DFT results

formula, symmetry, functional, remark, result
Ge1 Ti2, "I4/mmm, #139", r2SCAN, "metallic, and in good metals electrons carry most of the heat", electronic heat conductivity λe at 300 K by the Wiedemann–Franz–Lorenz law 15 W/mK; Pugh ratio (K/G) 1.98; compressional wave velocity 6.16 km/s; vt 3.39 km/s; average acoustic velocity 3.78 km/s; Debye temperature 444 K; lower limit of lattice thermal conductivity 1.1 W/mK
Bi2 O1 Se2, "Ibam, #72", r²SCAN shifted to the HSE06 gap, -, n∞ 3.59; optical dielectric constant 12.9; index of refraction at 589 nm 4.95; static electronic birefringence 0.659; double refraction for 589 nm light 1.303; direct-transition absorption onset at α = 1 × 10⁴ cm⁻¹ 1.80 eV